First-principles data

PBE+D3(BJ) gives Al4TeSeS2 (P3m1) (+1% uniaxial strain along [11-20]) an electron effective mass of 0.63 m_0.

PBE+U gives VNiLiF₆ (#102) an a-axis length of 4.703 Å and a unit-cell parameter c of 9.260 Å.

PBE predicts that Zr₂N₂O (#11) (initial symmetry P1̄) has an E_form of -2.03 eV per atom.

PBE gives NiMn₂SSe₂ (#156) a net spin moment of 1.29 μB per atom.